VCs2Cl5Br (I4mm, no. 107) by MS-B86bl (remark: doubtful: the average over energy may be far from the value at the Fermi level itself, and can even change the other way) → density of states within about 0.2 eV of the Fermi level 0.578 states/eV per atom
Ag5Pd4 (Immm, no. 71), -1.5% biaxial strain in the (100) plane by HSE → density of states within about 0.2 eV of the Fermi level 0.226 states/eV per atom, mean in-plane stress, positive in tension -2.940 GPa
tetragonal CuSrO2, -3.6% biaxial strain in the (100) plane by r²SCAN → density of states within about 0.2 eV of the Fermi level 0.175 states/eV per atom, mean Fermi velocity 6.827 10⁵ m/s, energy relative to the unstrained cell 26.11 meV/atom, mean in-plane stress, positive in tension -9.520 GPa
ZnNb4 (Fmmm, no. 69) by BEEF-vdW → density of states within about 0.2 eV of the Fermi level 0.944 states/eV per atom